Simulation summary

- orthorhombic PtSi (Pnma, No. 62), (010) slab, 3.6 Å thin film: DFT-r2SCAN surface energy γ 1.22 J m-2
- Ag<sub>3</sub>In<sub>2</sub>BiO<sub>6</sub> (C2/m, No. 12), (010) slab, 5.1 Å thin film: DFT-PBEsol average nearest-neighbor distance ⟨d<sub>NN</sub>⟩ 2.052 angstrom, slab thickness between the outermost nuclei 3.424 angstrom, closest atom–atom distance 2.005 angstrom